Formula  System  Method  Remark  O K-edge XANES onset shift (same atom, with defect minus without) [eV]  O K-edge XAS centroid shift vs. the same atom in the defect-free structure [eV]
a-Ga-Zn-O (cation ratio Ga:Zn = 1:1)  O atom (neighbours Ga at 1.89 Å (which has 4 O), Ga at 1.90 Å (4 O), Ga at 1.99 Å (4 O), Zn at 2.48 Å (4 O); 2.62 Å from the defect) at an O vacancy (charge +2; the missing O was bonded to 1 Ga and 3 Zn; nearest metals Ga at 2.2 Å, Zn at 2.7 Å, Zn at 2.8 Å, Zn at 2.8 Å and Zn at 3.1 Å)  LAK with a full core hole on r²SCAN geometries  such values missed their lab check; a learned potential made the glass; includes a lasting rearrangement of the glass  0.32  -0.20